Simulation summary

- Cu(111) (clean surface), surface Cu atom (bonded to 9 Cu, and to Mo of the adsorbate; 0.1 Å below the adsorbate-free surface's top heavy atom; one of 2 alike) beside the adsorbed product of the step MoCl3* → MoCl2* + Cl* (earlier: MoCl5 dissociates at its bond to Cl, then the fragment gives Cl to the face), coverage = 1.14/nm2: r²SCAN on r²SCAN+rVV10 geometries (remark: the product may have lower forms) Cu Bader charge (ground state) -0.13 e, Bader charge on Cu in the core-hole state, including the charge of the hole 0.36 e, initial-state Cu 2p3/2 CLS range over like atoms (max − min) 0.09 eV
- one Cu adatom on free-standing monolayer h-BN carrying a single Stone-Wales defect, at its adsorption site for approach from above: r²SCAN+rVV10 (remark: the atom heals the defect) QTAIM charge of Cu 0.05 e, Hirshfeld spin moment of Cu 0.69 Bohr magnetons, total spin moment M_tot 1 Bohr magnetons, nearest-neighbor Cu–B distance 2.17 Å
- cuprite (Cu2O), oxygen divacancy (v(O)–v(O)), q = 0: r²SCAN (remark: the vacancy's electrons may be shared out unevenly) average Bader charge of 6 Cu atoms 1.9 Å from the defect center 0.25 e, average Bader charge of 2 Cu atoms 3.3 Å from the defect center 0.24 e, average Bader charge of 6 O atoms 3.3 Å from the defect center -1.10 e, average Bader charge of 6 Cu atoms 3.5 Å from the defect center 0.56 e, average Bader charge of 2 O atoms 5.3 Å from the defect center -1.11 e
- single Cu atom on unsupported 1H-phase WS2 monolayer with one W atom removed, at its adsorption site: r²SCAN+rVV10 QTAIM charge of Cu 0.59 e, Hirshfeld spin moment of Cu 0.04 Bohr magnetons, total spin moment M_tot 1 Bohr magnetons, nearest-neighbor Cu–S distance 2.26 Å, nearest-neighbor Cu–W distance 2.95 Å